First-principles data

Q: What does r²SCAN give for the dilute limit of Ag doping in Ga2Nb3 [P4/mbm, tetragonal]?
A: The E_sol(Ag_Nb) is 1.00 eV, the heat of solution of silver on the niobium sublattice at the solubility limit is 1.00 eV, the misfit volume of substitutional silver on the niobium sublattice is 0.3 Å3 and the solute–vacancy binding energy of Ag substituting for Nb is 0.61 eV.